Simulation summary

HISS gives HfCrSi (#62) a mean density of states in a window of roughly ±0.4 eV centred on EF of 0.238 states/eV per atom.